Cr2B3 (Cmcm) by r2SCAN → bare Drude plasma energy 2.35 eV, minimum unscreened ħω_p over polarizations 1.87 eV, negative of the ratio of the real to the imaginary part of the permittivity at 633 nm 0.01, solar absorptance of an opaque sample 42 %, visible light transmission (VLT) through a 10 nm film 23 %, spectral width of the indefinite-permittivity range 0.00 eV
BaBi2Sc (C2/m, No. 12) by r2SCAN+rVV10 → bare Drude plasma energy 2.78 eV, minimum unscreened ħω_p over polarizations 0.79 eV, lowest plasmon energy ħω_pl 10.40 eV, solar absorptance of an opaque sample 59 %, visible light transmission (VLT) through a 10 nm film 34 %, spectral width of the indefinite-permittivity range 0.71 eV
NbPd2Ru (Pmma, No. 51) by r2SCAN → bare Drude plasma energy 4.33 eV, minimum unscreened ħω_p over polarizations 3.28 eV, lowest plasmon energy ħω_pl 9.76 eV, solar absorptance of an opaque sample 34 %, visible light transmission (VLT) through a 10 nm film 10 %, spectral width of the indefinite-permittivity range 0.00 eV
Sr3ZnAl (Cmcm) by r2SCAN+rVV10 → bare Drude plasma energy 2.64 eV, minimum unscreened ħω_p over polarizations 2.57 eV, lowest plasmon energy ħω_pl 9.35 eV, negative of the ratio of the real to the imaginary part of the permittivity at 633 nm 0.78, solar absorptance of an opaque sample 37 %, visible light transmission (VLT) through a 10 nm film 45 %
Ru2Sc3Zn (P4/mmm, No. 123) by r2SCAN → bare Drude plasma energy 5.72 eV, minimum unscreened ħω_p over polarizations 5.66 eV, solar absorptance of an opaque sample 44 %, visible light transmission (VLT) through a 10 nm film 30 %, average interband contribution to Im(ε) in the 800–2500 nm range 15
MnCoIr2 (I-4m2) by r2SCAN → bare Drude plasma energy 3.39 eV, negative of the ratio of the real to the imaginary part of the permittivity at 633 nm 0.08, solar absorptance of an opaque sample 32 %, visible light transmission (VLT) through a 10 nm film 12 %, average interband contribution to Im(ε) in the 800–2500 nm range 69
CaCo3Si2 (P6/mmm) by r2SCAN → bare Drude plasma energy 4.02 eV, lowest plasmon energy ħω_pl 18.27 eV, negative of the ratio of the real to the imaginary part of the permittivity at 633 nm 0.42, solar absorptance of an opaque sample 41 %, visible light transmission (VLT) through a 10 nm film 37 %, average interband contribution to Im(ε) in the 800–2500 nm range 36
Cu2Sc3Ti (P4mm, No. 99) by r2SCAN → bare Drude plasma energy 3.16 eV, minimum unscreened ħω_p over polarizations 1.65 eV, lowest plasmon energy ħω_pl 13.31 eV, negative of the ratio of the real to the imaginary part of the permittivity at 633 nm 0.32, solar absorptance of an opaque sample 44 %, visible light transmission (VLT) through a 10 nm film 36 %
MoPd2Au (P4/mmm) by r2SCAN → bare Drude plasma energy 6.41 eV, minimum unscreened ħω_p over polarizations 5.01 eV, lowest plasmon energy ħω_pl 9.84 eV, negative of the ratio of the real to the imaginary part of the permittivity at 633 nm 0.07, solar absorptance of an opaque sample 33 %, visible light transmission (VLT) through a 10 nm film 17 %
CuGePt14 (Cmmm, No. 65) by r2SCAN → bare Drude plasma energy 6.60 eV, minimum unscreened ħω_p over polarizations 5.83 eV, lowest plasmon energy ħω_pl 21.58 eV, negative of the ratio of the real to the imaginary part of the permittivity at 633 nm 1.0, solar absorptance of an opaque sample 22 %, visible light transmission (VLT) through a 10 nm film 21 %
CoSe3Sn (P21/m, No. 11) by r2SCAN+rVV10 → bare Drude plasma energy 1.78 eV, minimum unscreened ħω_p over polarizations 1.10 eV, lowest plasmon energy ħω_pl 19.12 eV, solar absorptance of an opaque sample 53 %, visible light transmission (VLT) through a 10 nm film 27 %, spectral width of the indefinite-permittivity range 0.07 eV
AlFeIrMn (F-43m, No. 216) by r2SCAN → bare Drude plasma energy 3.52 eV, lowest plasmon energy ħω_pl 19.91 eV, solar absorptance of an opaque sample 45 %, visible light transmission (VLT) through a 10 nm film 21 %, average interband contribution to Im(ε) in the 800–2500 nm range 31
Au2InSr (R-3m, No. 166) by r2SCAN → bare Drude plasma energy 6.44 eV, minimum unscreened ħω_p over polarizations 4.19 eV, lowest plasmon energy ħω_pl 8.47 eV, negative of the ratio of the real to the imaginary part of the permittivity at 633 nm 1.3, solar absorptance of an opaque sample 32 %, visible light transmission (VLT) through a 10 nm film 53 %
IrSnY (P-62m, No. 189) by r2SCAN → bare Drude plasma energy 3.43 eV, minimum unscreened ħω_p over polarizations 2.84 eV, lowest plasmon energy ħω_pl 14.99 eV, solar absorptance of an opaque sample 50 %, visible light transmission (VLT) through a 10 nm film 28 %, spectral width of the indefinite-permittivity range 0.00 eV
Al5CaPd2 (Immm, No. 71) by r2SCAN → bare Drude plasma energy 5.30 eV, minimum unscreened ħω_p over polarizations 4.93 eV, lowest plasmon energy ħω_pl 14.47 eV, negative of the ratio of the real to the imaginary part of the permittivity at 633 nm 0.30, solar absorptance of an opaque sample 36 %, visible light transmission (VLT) through a 10 nm film 24 %
Co2RuZr3 (Cmmm, No. 65) by r2SCAN → bare Drude plasma energy 4.55 eV, minimum unscreened ħω_p over polarizations 4.08 eV, lowest plasmon energy ħω_pl 13.57 eV, solar absorptance of an opaque sample 47 %, visible light transmission (VLT) through a 10 nm film 21 %, spectral width of the indefinite-permittivity range 0.00 eV
Ga4Rh3Ru (P4/mmm, No. 123) by r2SCAN → bare Drude plasma energy 4.90 eV, lowest plasmon energy ħω_pl 19.51 eV, solar absorptance of an opaque sample 48 %, visible light transmission (VLT) through a 10 nm film 26 %, spectral width of the indefinite-permittivity range 0.00 eV, average interband contribution to Im(ε) in the 800–2500 nm range 19
BaAuGe (P63/mmc) by r2SCAN → bare Drude plasma energy 4.28 eV, minimum unscreened ħω_p over polarizations 1.55 eV, lowest plasmon energy ħω_pl 2.93 eV, above-plasmon transparency window width 0.00 eV, negative of the ratio of the real to the imaginary part of the permittivity at 633 nm 0.21, solar absorptance of an opaque sample 49 %
BLu5Si3 (P63/mcm, No. 193) by r2SCAN → bare Drude plasma energy 2.56 eV, minimum unscreened ħω_p over polarizations 2.00 eV, lowest plasmon energy ħω_pl 15.75 eV, solar absorptance of an opaque sample 47 %, visible light transmission (VLT) through a 10 nm film 28 %, spectral width of the indefinite-permittivity range 0.00 eV
Ga3RhY2 (Cm, No. 8) by r2SCAN → bare Drude plasma energy 3.82 eV, minimum unscreened ħω_p over polarizations 3.31 eV, lowest plasmon energy ħω_pl 14.14 eV, negative of the ratio of the real to the imaginary part of the permittivity at 633 nm 0.11, solar absorptance of an opaque sample 43 %, visible light transmission (VLT) through a 10 nm film 28 %
AlIrTh (P-62m, No. 189) by r2SCAN → bare Drude plasma energy 3.19 eV, minimum unscreened ħω_p over polarizations 2.72 eV, lowest plasmon energy ħω_pl 15.51 eV, solar absorptance of an opaque sample 44 %, visible light transmission (VLT) through a 10 nm film 25 %, spectral width of the indefinite-permittivity range 0.00 eV
Sr2Zn3In4Ga (P-4m2) by r2SCAN → bare Drude plasma energy 5.17 eV, minimum unscreened ħω_p over polarizations 4.00 eV, lowest plasmon energy ħω_pl 11.35 eV, negative of the ratio of the real to the imaginary part of the permittivity at 633 nm 0.30, solar absorptance of an opaque sample 37 %, visible light transmission (VLT) through a 10 nm film 22 %
Au6BiGa (P4/mmm, No. 123) by r2SCAN → bare Drude plasma energy 5.17 eV, minimum unscreened ħω_p over polarizations 5.04 eV, lowest plasmon energy ħω_pl 10.02 eV, negative of the ratio of the real to the imaginary part of the permittivity at 633 nm 0.85, solar absorptance of an opaque sample 29 %, visible light transmission (VLT) through a 10 nm film 24 %
GaHfZr2 (P4/mmm, No. 123) by r2SCAN → bare Drude plasma energy 4.05 eV, minimum unscreened ħω_p over polarizations 3.88 eV, lowest plasmon energy ħω_pl 16.62 eV, negative of the ratio of the real to the imaginary part of the permittivity at 633 nm 0.15, solar absorptance of an opaque sample 38 %, visible light transmission (VLT) through a 10 nm film 20 %
Ag4Au4Cu (I4/mmm, No. 139) by r2SCAN → bare Drude plasma energy 7.68 eV, minimum unscreened ħω_p over polarizations 7.35 eV, negative of the ratio of the real to the imaginary part of the permittivity at 633 nm 5.2, solar absorptance of an opaque sample 17 %, visible light transmission (VLT) through a 10 nm film 57 %, spectral width of the indefinite-permittivity range 0.00 eV
CrIr2Rh5 (I4/mmm, No. 139) by r2SCAN → bare Drude plasma energy 7.16 eV, minimum unscreened ħω_p over polarizations 6.61 eV, lowest plasmon energy ħω_pl 9.04 eV, negative of the ratio of the real to the imaginary part of the permittivity at 633 nm 0.62, solar absorptance of an opaque sample 22 %, visible light transmission (VLT) through a 10 nm film 9 %
Sc4Ni2PtCu (R-3m) by r2SCAN → bare Drude plasma energy 4.58 eV, minimum unscreened ħω_p over polarizations 4.49 eV, lowest plasmon energy ħω_pl 13.11 eV, negative of the ratio of the real to the imaginary part of the permittivity at 633 nm 0.32, solar absorptance of an opaque sample 40 %, visible light transmission (VLT) through a 10 nm film 47 %
MgY2 (Cmcm, No. 63) by r2SCAN → bare Drude plasma energy 2.64 eV, minimum unscreened ħω_p over polarizations 2.45 eV, lowest plasmon energy ħω_pl 11.45 eV, negative of the ratio of the real to the imaginary part of the permittivity at 633 nm 0.05, solar absorptance of an opaque sample 43 %, visible light transmission (VLT) through a 10 nm film 25 %
Al3CuNiRhZr3 (P-6, No. 174) by r2SCAN → bare Drude plasma energy 2.92 eV, minimum unscreened ħω_p over polarizations 1.06 eV, lowest plasmon energy ħω_pl 16.49 eV, negative of the ratio of the real to the imaginary part of the permittivity at 633 nm 0.02, solar absorptance of an opaque sample 41 %, visible light transmission (VLT) through a 10 nm film 19 %
Ag4BaCa2Mg (R-3m, No. 166) by r2SCAN → bare Drude plasma energy 3.90 eV, minimum unscreened ħω_p over polarizations 3.60 eV, lowest plasmon energy ħω_pl 7.63 eV, negative of the ratio of the real to the imaginary part of the permittivity at 633 nm 0.82, solar absorptance of an opaque sample 28 %, visible light transmission (VLT) through a 10 nm film 37 %
La8RhAg2 (C2/m) by r2SCAN → bare Drude plasma energy 2.43 eV, minimum unscreened ħω_p over polarizations 2.11 eV, lowest plasmon energy ħω_pl 10.50 eV, negative of the ratio of the real to the imaginary part of the permittivity at 633 nm 0.56, solar absorptance of an opaque sample 35 %, visible light transmission (VLT) through a 10 nm film 28 %
CuNiTe2 (P-4m2) by r2SCAN+rVV10 → bare Drude plasma energy 4.95 eV, minimum unscreened ħω_p over polarizations 4.42 eV, lowest plasmon energy ħω_pl 3.37 eV, above-plasmon transparency window width 0.00 eV, negative of the ratio of the real to the imaginary part of the permittivity at 633 nm 1.1, solar absorptance of an opaque sample 40 %